Q: What does r²SCAN give for Mg3ScO4 (Pm-3m, No. 221)?
A: The volume is 10 Å³ per atom.

Task: estimate the r2SCAN+rVV10 result for Li2CaSn2Te4 (R-3m, No. 166).
Answer: bulk modulus 39 GPa

Q: What does r²SCAN give for yttrium monoxide (Fm-3m, No. 225)?
A: The volume is 14 Å³ per atom.

Q: What does linear response in r2SCAN give for titanium silicon carbide MAX phase?
A: The electron-phonon coupling λ is 0.39.

Task: estimate the r²SCAN result for Cu3Zn5Al3 (R3m).
Answer: shear modulus 53 GPa and Young's modulus 136 GPa

Task: estimate the r²SCAN result for Ru3RhSi4 (Im-3m, No. 229).
Answer: bulk modulus 269 GPa

Q: What does r²SCAN give for the (0001) surface of BaMgPt2O6 (P-31m) (remark: may be polar)?
A: The surface energy is 1.5 J/m².

Q: What does r2SCAN+rVV10 give for chromium trioxide(100) surface (Pnma, No. 62) (non-spin-polarized)?
A: The ionization potential is 9.1 eV.